First-principles data

## distorted, bare (100) slab of cubic TaN, surface N atom (bonded to 4 Ta, and to Hf of the adsorbate; 0.2 Å above the adsorbate-free surface's top heavy atom) beside intact adsorbed Hf(NMe2)4, coverage 0.65 × 10¹⁴ cm⁻²
PBEsol ΔSCF on r2SCAN+rVV10 geometries results
remark: its lab check passed, but had no case like this; the thin slab distorts; the surface is metastable, as it has a lower form; the slab is probably too thin, so it may be 0.4 eV off
N 1s binding energy (referenced to the Fermi level, calibrated to one measured line): 397.96 eV
N 1s binding energy shift relative to the substrate peak: -0.68 eV

## amorphous SiO2 with 4.1 F per nm², N atom (in C8H24MoN4; bonded to 2 C and Mo, and to Si of the surface) of reacted Mo(NMe2)4 (inserted into a surface Si-O bond), coverage 0.69 per nm²
r2SCAN ΔSCF on r2SCAN+rVV10 geometries results
remark: its lab check passed, but had no case like this; one small patch, and a learned potential made the glass; the surface is metastable, as it has a lower form; other products may be lower
N 1s binding energy (referenced to the vacuum level of the adsorbate-free surface, calibrated to one measured line): 405.03 eV

## OH/H-terminated Si(100)-(2×1) (one of each per dimer, all OH on the same side of the dimer row), N atom (in C3HCoNO4; bonded to H, O and Co, and to Si of the surface) of reacted Co(CO)3(NO) (turned into C3HCoNO4 (with H from the slab, on Si)), coverage 0.85 × 10¹⁴ cm⁻²
r2SCAN ΔSCF on r2SCAN+rVV10 geometries results
remark: its lab check passed, but had no case like this; the surface is metastable, as it has a lower form; other products may be lower; less sure, as electrons probably drifted into a level that the hole pulls down
N 1s binding energy (referenced to the vacuum level of the adsorbate-free surface, calibrated to one measured line): 404.62 eV

## bare GaN (10-10) substrate, surface N atom (bonded to H and 3 Ga; level with the adsorbate-free surface's top heavy atom) beside reacted iPrOH (split into C3H7O (on Ga) and H (on N)), coverage 1.01 × 10¹⁴ cm⁻²
PBEsol ΔSCF on r2SCAN+rVV10 geometries results
remark: its lab check passed, but had no case like this; other products may be lower
N 1s binding energy (referenced to the vacuum level of the adsorbate-free surface, calibrated to one measured line): 402.75 eV
N 1s binding energy shift relative to the substrate peak: 0.67 eV

## Ir(111) (clean surface), N atom (in C6H18N3Ti; bonded to 2 C and Ti, and to Ir of the surface; one of 2 alike) of the adsorbed product of the step Ti(NMe2)4 → Ti(NMe2)3* + NMe2*, coverage 0.98 × 10¹⁴ cm⁻²
PBEsol ΔSCF on r2SCAN+rVV10 geometries results
remark: its lab check passed, but had no case like this; the product may have lower forms
N 1s binding energy (referenced to the Fermi level, calibrated to one measured line): 398.76 eV

## bare AlN(10-10), surface N atom (bonded to 3 Al, and to Si of the adsorbate; 0.2 Å above the adsorbate-free surface's top heavy atom) beside the adsorbed product of the step Si2Cl6 → SiCl3* + SiCl3* (SiCl3 = trichlorosilyl), coverage 1.08 per nm²
HSE06 ΔSCF on r2SCAN+rVV10 geometries results
remark: its lab check passed, but had no case like this; the product may have lower forms
N 1s binding energy (referenced to the vacuum level of the adsorbate-free surface, calibrated to one measured line): 402.70 eV
N 1s binding energy shift relative to the substrate peak: 1.58 eV

## clean monoclinic HfO2(-111) slab, N atom (in C4H13N2Si; bonded to 2 C and Si, and to Hf of the surface; one of 2 alike) of the adsorbed product of the step SiH(NMe2)3 → SiH(NMe2)2* + NMe2*, coverage 0.76 × 10¹⁴ cm⁻²
HSE06 ΔSCF on r2SCAN+rVV10 geometries results
remark: its lab check passed, but had no case like this; the product may have lower forms
N 1s binding energy (referenced to the vacuum level of the adsorbate-free surface, calibrated to one measured line): 405.05 eV

## Ru(0001), with a quarter layer of O in hcp hollows (2×2), N atom (in C8H20N2Si; bonded to H, C and Si, and to Ru of the surface) of reacted SiH2(NHtBu)2 (split into C8H20N2Si (on O and Ru) and 2 × H (on Ru)), coverage 0.57 per nm²
RPBE ΔSCF on r2SCAN+rVV10 geometries results
remark: its lab check passed, but had no case like this; other products may be lower
N 1s binding energy (referenced to the Fermi level, calibrated to one measured line): 398.34 eV